DFT results

* fluorine impurity occupying the oxygen site at a head-to-tail 90° domain wall parallel to (101) in the tetragonal phase of PbTiO3, +1 charge state, defect on the (0.5, 0.5, 0) site of the nonpolar parent phase's unit cell, one defect for every 89 Å² of wall: r²SCAN+rVV10 minimum bond length at F in the minimum-energy configuration at the domain wall 2.08 Å, net atomic charge of F from Bader analysis, most stable site at the DW -0.82 e, min. F bond length (preferred domain) 1.98 Å, Bader partial charge of the fluorine atom in its preferred domain -0.80 e